ωB97X-D3(BJ) predicts that the gas-phase silylation reaction VOCl3 + SiH2Cl2 → VO(SiHCl2)Cl2 + HCl has an entropy of the singlet transition state relative to the separated reactants at 298 K and 1 bar of -159.8 J/(mol K) and a zero-point vibrational energy contribution to the enthalpy of activation from separated reactants along the singlet path of -5.3 kJ mol⁻¹. ωB97X-D3(BJ) predicts that gas-phase ligand exchange between Sn(CH3)4 and GeH4 to form SnH(CH3)3 and GeH3CH3 has an entropy of the singlet transition state relative to the separated reactants at 298 K and 1 bar of -138.7 J/(mol K) and a zero-point vibrational energy contribution to the enthalpy of activation from separated reactants along the singlet path of 3.5 kJ mol⁻¹. ωB97X-D3(BJ) predicts that the gas-phase reaction SiH(CH3)3 + HBr → SiBr(CH3)3 + H2 has an entropy of the singlet transition state relative to the separated reactants at 298 K and 1 bar of -139.5 J/(mol K) and a zero-point vibrational energy contribution to the enthalpy of activation from separated reactants along the singlet path of 5.4 kJ mol⁻¹. ωB97X-D3(BJ) gives the abstraction reaction GaF3 + GeH3 → GaF2 + GeH3F in the gas phase an activation entropy at 298 K and 1 bar relative to the separated reactants on the doublet surface of -139.4 J/(mol K) and a vibrational zero-point component of Δ‡H on the doublet PES referenced to the separated reactants of 7.1 kJ mol⁻¹. ωB97X-D3(BJ) predicts that the protolytic cleavage of a ligand from NbBr5 by CH3CH(CH3)OH yielding Nb(CH3CH(CH3)O)Br4 and HBr in the gas phase has an entropy of the singlet transition state relative to the separated reactants at 298 K and 1 bar of -182.8 J/(mol K) and a zero-point vibrational energy contribution to the enthalpy of activation from separated reactants along the singlet path of -11.0 kJ mol⁻¹. ωB97X-D3(BJ) gives the gas-phase protolysis Ir(EtCp)(CO)2 + HCl → IrCl(CO)2 + EtCpH (EtCpH: 1-ethylcyclopentadiene) an entropy of the singlet transition state relative to the separated reactants at 298 K and 1 bar of -147.2 J/(mol K) and a zero-point vibrational energy contribution to the enthalpy of activation from separated reactants along the singlet path of -2.1 kJ mol⁻¹. ωB97X-D3(BJ) gives the gas-phase abstraction Cu(P(CH3)3)(acac) + O → Cu(CH3C(O)CHC(CH2)O)(P(CH3)3) + OH (acac: acetylacetonate) a ΔS‡ for the triplet channel referenced to the isolated reactants (T = 298 K, p = 1 bar) of -153.4 J/(mol K) and a zero-point energy contribution to the activation enthalpy relative to the separated reactants on the triplet pathway of -11.0 kJ mol⁻¹.